- ordered Ta0.5Nb0.5N (space group P-3m1, no. 164): DFT-PBEsol density of states within about 0.2 eV of the Fermi energy 0.204 states/eV per atom
- ReSSe (space group P-6m2, no. 187), lattice fixed to that of WSSe: DFT (LDA) density of states within about 0.2 eV of the Fermi energy 0.874 states/eV per atom, largest on-site spin moment 0.000 μB
- Ag2Te (space group Cmce, no. 64): r2SCAN+rVV10 density of states within about 0.2 eV of the Fermi energy 0.075 states/eV per atom, structural energy difference relative to the P21/c form 50.16 meV/atom
- Fe5Ni (space group Cmmm, no. 65), uniaxial strain ε = +1% along [100]: DFT-PBEsol density of states within about 0.2 eV of the Fermi energy 1.049 states/eV per atom, spin polarisation of the electronic states near the Fermi level 13.89 %, largest on-site spin moment 2.341 μB, strain energy 0.439 meV/atom, uniaxial stress (tension positive) 1.069 GPa